Calculated properties

Q³ α-cristobalite SiO2(101) surface (4.9 SiOH nm⁻²), band of the torsion of OH bonded to Si (mixed with the bend of OH bonded to In; one mode per cell) at the reacting site before the step In-O-H* + HfCl4 → In-O-HfCl3* + HCl (earlier: InMe3 binds at O-H and loses Me as CH4, then H2O replaces the grafted group's Me with OH, releasing CH4 (twice)), 1.6 nm² per periodic cell by rev-vdW-DF2 (remark: such values missed their lab check in r2SCAN+rVV10; less sure, as it couples to atoms that were held) → harmonic wavenumber 737 1/cm
the reaction Al(N(CH3)2)2(Me-amd)* → Al(N(CH3)2)(Me-amd)* + N(CH3)2* on Al/Ru-terminated RuAl(110), Me-amd: N,N'-dimethylacetamidinate by optB88-vdW//rev-vdW-DF2 (remark: the same calculation in rev-vdW-DF2 missed its lab check) → activation barrier relative to the adsorbed reactant 0.58 eV, E_a,app (from the gas-phase reactant) -2.06 eV
gaseous Si(NMe2)(OEt), name: (dimethylamido)(ethoxo)silicon by binary-encounter-Bethe (BEB) theory on G0W0 levels//ωB97X-D3(BJ) (remark: this method missed its lab check) → peak total electron-impact ionisation cross-section 19.6 Å²
zb-ZnO (F-43m) (110) free-standing film of 10 cation layers, 4.5 × 4.5 × 4.5 Å cell setting, 2×2 lateral supercell, uptake of 3 HF per 58 Å² of each surface by r2SCAN on r2SCAN+rVV10 geometries (remark: not checked against measurements) → surface energy per unit area (mean of both faces, relative to the crystal and free HF at 0 K) -0.3 J m⁻², ΔE vs. bulk WZ (P63mc) + free HF at 0 K -32.4 meV per cation, relative energy of the parent bulk structure with respect to wurtzite (P63mc) 17.6 meV per cation, reaction energy per HF taken up by the bare film (negative if exothermic) -1.737 eV